Simulation summary

crystal; symmetry; system; method; remark; result; lab value
Li₁₂Ta₃BiO₁₆; #160; -; DFT-HSE06; -; mean atomic volume 9.5 Å³/atom; -
In₅Al; #69; -; DFT-r2SCAN; doubtful: the k-mesh, or the interpolation on it, may be too coarse; "cell parameter a 9.623 angstrom; b-axis length 10.15 angstrom; length of lattice vector c 12.55 angstrom"; -
In3Ga4P2As5; Cm; -; DFT-PBEsol; -; "polycrystalline shear wave velocity 2.654 km s⁻¹; Debye temperature from elastic constants 304.0 K"; -
Y₃ZnGa₃Ge₂; #157; neutral germanium vacancy (VGe), periodic cell with 27 atoms; DFT-PBEsol; -; average DOS within approximately ±0.4 eV of the Fermi level 0.442 states/eV per atom; -
AuCu₄; #71; -; DFT-r2SCAN; -; formation enthalpy -0.01 eV atom⁻¹; -
HfPtPd₂Te₈; #156; neutral tellurium self-interstitial (Teᵢ), periodic cell with 36 atoms; DFT-r2SCAN; -; average DOS within approximately ±0.4 eV of the Fermi level 0.382 states/eV per atom; -
tetrataenite (NiFe); -; antimony at the iron position (SbFe), 1 in every 16 substituted; MACE-MPA-0 (machine-learned potential); -; ΔE_sub 0.48 eV; -
Na₃LaCl₆(11-20); #148; film thickness 10.5 Å; DFT-HSE06; -; E_vac − E_CBM 2.15 eV; -
Nb₄Pt₅Ge₅; #1; neutral oxygen interstitial (Oᵢ), vs. pure elements, 28 atoms/cell; DFT-HSE06; doubtful: it includes the strain energy of another functional's geometry; formation energy -0.76 eV; -
HfZrNbN₃; #187; titanium at the hafnium position (TiHf), 1 in every 8 substituted; DFT-r2SCAN; doubtful; ΔE_sub 0.11 eV; -
LiCu₂AgZrSe₄; #111; -; WC; doubtful: it includes the strain energy of another functional's geometry; ΔH_mix relative to LiAg₃ZrSe₄ (P-43m) and LiCu₃ZrSe₄ (P-43m) -18.20 meV per atom; -
Ta₂Mo₂S₃Se₅; #156; -; TM; -; average DOS within approximately ±0.4 eV of the Fermi level 0.369 states/eV per atom; -
Mn₄CuAl₅(110); #123; film thickness 5.8 Å; DFT-PBEsol; -; "avg. NN distance rNN 2.545 angstrom; height difference between the highest and lowest nuclei in the film 4.181 angstrom; separation of the closest pair of atoms 2.499 angstrom"; -
Cr₃Al; #223; tin at the aluminum position (SnAl), 1 in every 8 substituted; DFT-r2SCAN; -; average DOS within approximately ±0.4 eV of the Fermi level 0.665 states/eV per atom; -
Al₆P₅As; #5; -; r2SCAN+D3(BJ)-ATM; -; formation enthalpy -0.71 eV atom⁻¹; -
CaPd₆In₆; #12; -; DFT-r2SCAN; -; "cell parameter a 10.69 angstrom; b-axis length 9.743 angstrom; length of lattice vector c 5.610 angstrom"; -
SnSi₃C; #160; neutral silicon vacancy (VSi) (site 1 of 6), periodic cell with 40 atoms; DFT-r2SCAN; -; "average outward movement of the atoms coordinating the defect site 0.260 angstrom; maximum host-atom displacement 0.440 angstrom"; -
strontium pyrotantalate (Sr₂Ta₂O₇); #63; yttrium at the strontium position (YSr) (12-fold site), 1 in every 8 substituted; rev-vdW-DF2; -; "theoretical maximum gap around the Fermi energy 3.158 eV; theoretical HOMO-LUMO gap 0.000 eV"; undoped Sr2Ta2O7 (Cmcm): band gap 4.6 eV (powder)
Zr3Pd2Al; P4/mmm; (101) surface, 11.7 Å film; v2-sregTM; -; theoretical energy band gap 0.00 eV; -
BaAlSnH; P3m1; neutral Sn vacancy, 36-atom cell; DFT-HSE06; doubtful; "total spin moment per cell 0.500 μB; largest atomic spin magnetic moment 0.023 μB"; -
FeBiO4; I41md; (110) surface, 7.3 Å film; DFT-PBEsol; -; "largest atomic spin magnetic moment 2.200 μB; average DOS within approximately ±0.2 eV of the Fermi level 0.341 states/eV per atom; spin polarization near the Fermi level 60.85 %"; -
Au₄Zn; #166; -; DFT-HSE06; -; theoretical energy band gap 0.00 eV; -
Ba2LaTaO6; C2/m; Mo substituting for Ta, 1 in 4; DFT-PBEsol; -; "theoretical maximum gap around the Fermi energy 2.403 eV; theoretical HOMO-LUMO gap 0.046 eV"; -
Hf₃ZrIr₄Sb₄; #111; -; LAK; doubtful: it includes the strain energy of another functional's geometry; formation enthalpy -0.78 eV atom⁻¹; -